Calculated properties

* tetragonal RbNbAsO5Cl (P4/nmm), neutral O vacancy (V(O)) (1-fold site), 36-atom supercell: r²SCAN (remark: doubtful) largest spin moment on one atom 1.116 μB
* orthorhombic Nb6Mo5Mn (Immm): vdW-DF3-opt1 calculated band gap 0.00 eV
* orthorhombic Y2GaAu (Amm2): HSE06 (remark: doubtful: the cell and its end members may not have kept one structure) energy of mixing from YGa and YAu in the Cmcm structure 22.34 meV/atom
* monoclinic BaCa2Mg (C2/m), Y at the Ba position (Y(Ba)), 1 out of 8: N12 density of states within about 0.4 eV of the Fermi level 1.159 states/eV per atom
* RbAgH2Br4 (I222): GW (G0W0 from PBEsol) calculated smallest direct gap 4.898 eV
* trigonal Hf6O (P-31m), neutral O vacancy (V(O)), 28-atom host supercell, Hf-rich regime: r2SCAN+D3(BJ)-ATM formation energy 0.07 eV
* tetragonal MoNi14Ga (P4/mmm), neutral H in an interstitial position (H(i)), 32-atom supercell: r²SCAN density of states within about 0.4 eV of the Fermi level 0.930 states/eV per atom, spin polarisation near the Fermi level -53.81 %, net spin moment of the cell 11.43 μB, largest spin moment on one atom 0.950 μB
* orthorhombic HfZr2TiO8 (Imm2): HSE06 calculated band gap 4.14 eV
* tetragonal Pt2Sn (I4/mmm), Cu at the Pt position (Cu(Pt)), 1 out of 16: r²SCAN lattice constant a 3.940 Å, lattice constant c 7.416 Å, mean distance from the doped site to its 8 nearest neighbours 2.713 Å, change in volume per atom -0.447 %
* cotunnite-type MnF2 (Pnma), (001) surface plane, 6.9 Å thick film: HSE06 (remark: not the ground state) largest spin moment on one atom 4.423 μB
* monoclinic Ti3V2C5 (C2/m), (010) surface plane, 8.4 Å thick film: r2SCAN+rVV10 work function 4.23 eV
* trigonal Hf2TaC2N (P3m1): HSE12s density of states within about 0.2 eV of the Fermi level 0.215 states/eV per atom